Task: estimate the RPBE ΔSCF on r2SCAN+rVV10 geometries result for a surface Cu atom (bonded to 9 Cu, and to Al of the adsorbate; level with the adsorbate-free surface's top heavy atom; one of 3 alike) beside intact adsorbed AlCl on bare (111)-oriented copper surface (surface concentration Γ = 1.14 nm⁻²) (remark: its lab check passed, but had no case like this).
Answer: Cu 2p3/2 core-level binding energy (CLBE, Fermi-level reference, aligned to one measured peak) 933.01 eV and Cu 2p3/2 binding energy shift relative to the substrate peak 0.20 eV